According to r²SCAN on r²SCAN+rVV10 geometries, one Ne atom in amorphous SiO2 of ordinary density, built by bond switching (at one cell's bottleneck, in a ring of 8 Si and 8 O atoms, centred 2.15 Å from the nearest atom of the undisturbed glass, closest contact Ne to O 2.43 Å) (remark: the same calculation in r2SCAN+rVV10 missed its lab check on average over such films; the glass is a bond-switching model) has a barrier to permeation (highest point of the easiest path through the glass, relative to the free gas) of 0.48 eV and a barrier to diffusion (highest point of the easiest path through the glass, relative to the lowest site) of 0.55 eV.